{"compound": "CHCCH(O)CHCCH* → CHCCHCH(O)CC* + H* on Rh(100)", "method": "rev-vdW-DF2", "remark": "this method missed its lab check", "activation barrier from the adsorbed reactant [eV]": 0.91}
{"compound": "α-cristobalite SiO2(101) with 4.9 single silanols per nm²", "system": "band of the symmetric C-H stretch of CH3 bonded to N (6 modes per cell) at the reacting site after the step O-H* + HfCp(NMe2)3 → O-Hf(NMe2)3* + CpH, 1.6 nm² cell", "method": "rev-vdW-DF2", "remark": "the product may have lower forms", "mean length of the stretching bonds [Å]": 1.110}
{"compound": "ordered Mg0.5Zn0.5Se", "space_group": "P-4m2", "system": "Ta_{i} center, ordered alloy", "method": "HSE06", "remark": "a lower state may be missing; spin-orbit coupling matters here, and is left out; less sure for a partly filled d or f shell; the host's gap may be too narrow; this method missed its lab check", "transition level above valence band (+3/+2) [eV]": 0.60, "transition level below conduction band (+3/+2) [eV]": 2.34, "transition level above valence band (+2/+1) [eV]": 2.16, "transition level below conduction band (+2/+1) [eV]": 0.78, "transition level above valence band (+1/0) [eV]": 2.76, "transition level below conduction band (+1/0) [eV]": 0.18}
{"compound": "(110) face of bare tungsten", "system": "ordered monolayer of the phosphonic acid C11H23O3P (R-PO(OH)2 → RPO3H* + ½ H2, R = undec-10-enyl), coverage 4.72 molecules nm⁻², 1 per surface cell", "method": "r2SCAN+rVV10 on rev-vdW-DF2 geometries", "remark": "this kind of calculation missed its lab check; such changes were mostly too negative", "change in work function on coating [eV]": -2.85}
{"compound": "isolated In adatom on NH-terminated TiN(111) (1 ML NH on the sites of the next N layer)", "system": "unreacted adsorbed state", "method": "PBEsol", "remark": "the same calculation in r2SCAN+rVV10 missed its lab check; an idealized termination", "binding energy against the free atom (positive if bound) [eV]": 2.10}
{"compound": "Ge dangling bond backed by Si_2Ge, with added F, in the interface region of SiO2 on a strain-relaxed Si0.75Ge0.25(001) substrate", "system": "0.9 Å from interface 1 on the Si0.75Ge0.25 side", "method": "r²SCAN", "remark": "one site in one model; the site was built around H, so may be tight; a lower structure may be missing; not checked against measurements", "binding energy (positive if bound) relative to interstitial F 7.1 Å into the Si0.75Ge0.25 (Fermi level at the VBM of Si0.75Ge0.25) [eV]": 1.92, "binding energy (positive if bound) relative to interstitial F 7.1 Å into the Si0.75Ge0.25 (Fermi level at mid-gap of Si0.75Ge0.25) [eV]": 2.17, "binding energy (positive if bound) relative to interstitial F 7.1 Å into the Si0.75Ge0.25 (Fermi level at the CBM of Si0.75Ge0.25) [eV]": 1.66}
{"compound": "adlayer of acac on Al/Cu-terminated η2-CuAl(001) (axes b < c < a)", "system": "1.23 nm² cell, acac: acetylacetonate", "method": "RPBE//rev-vdW-DF2", "remark": "not checked against measurements", "mean formation energy per adsorbate (0.8 per nm², against CH4(g), H2O(g) and H2(g)) [eV]": 4.68, "mean formation energy per adsorbate (1.6 per nm², against CH4(g), H2O(g) and H2(g)) [eV]": 4.81, "mean formation energy per adsorbate (2.4 per nm², against CH4(g), H2O(g) and H2(g)) [eV]": 4.89, "mean formation energy per adsorbate (3.2 per nm², against CH4(g), H2O(g) and H2(g)) [eV]": 5.22, "mean formation energy per adsorbate (4.1 per nm², against CH4(g), H2O(g) and H2(g)) [eV]": 5.94}
{"compound": "the first transition state in the aqueous cleavage of the Si-O bond of SiF2-O in the ring SiF2O(SiH2O)3 (a cluster model of SiO2) by H3PO4", "system": "3 further explicit waters, etchant at 1 mol/L, associative path; at this point: Si-O forms", "method": "B3LYP-D4/C-PCM", "Si-O distance (bond to the leaving group) [Å]": 1.618, "magnitude of the imaginary frequency [cm-1]": 113, "Si-O distance (forming bond) [Å]": 2.208, "angle between the forming bond and the bond to the leaving group [degrees]": 83}
{"compound": "Cl* on Al/Ni-terminated NiAl(110) with 3.2 CH3CH(CH2)CH3* per nm²", "system": "A = 0.94 nm²", "method": "r2SCAN+rVV10//rev-vdW-DF2", "remark": "the same calculation in rev-vdW-DF2 missed its lab check on clean surfaces", "adsorption energy (negative if bound) [eV]": -3.65, "change in adsorption energy from the clean surface (positive if weaker) [eV]": -0.19}
{"compound": "clean (-111) facet of monoclinic HfO2", "system": "reaction SiH2(NEt2)2 → SiH2(NEt2)* + NEt2* (dissociative adsorption), surface supercell of 1.31 nm²", "method": "r2SCAN+rVV10", "remark": "this method missed its lab check on barriers; a higher saddle may lie on the way", "activation barrier (from the adsorbed state) [eV]": 0.16, "transition-state energy (relative to the separated reactants) [eV]": -1.80, "reverse barrier [eV]": 0.03, "overall barrier (largest rise from any state to a later one) [eV]": 0.16}
{"compound": "ScAl", "space_group": "Pm-3m", "system": "argon trapped by the aluminum vacancy, Ar adjacent to 8 Sc and 1 Al, E_f(vacancy) included, reference states: Ar gas for the solute, pure Al for the removed atom", "method": "r2SCAN+rVV10 on rescaled r2SCAN geometries", "remark": "not checked against measurements", "solution energy (without zero-point energy) [eV]": 5.48, "solution energy (with zero-point energy from r2SCAN) [eV]": 5.51}
{"compound": "N on O's site in amorphous Ga-Zn oxide (Ga:Zn = 5:1)", "system": "at an O site originally bonded to Ga at 1.84 Å, Ga at 1.88 Å, Ga at 1.90 Å", "method": "HISS", "remark": "a learned potential made the glass; not checked against measurements, and a related check on crystals missed; one site in one model", "transition level below conduction band (+1/-1) [eV]": 2.26, "transition level above valence band (+1/-1) [eV]": 2.18}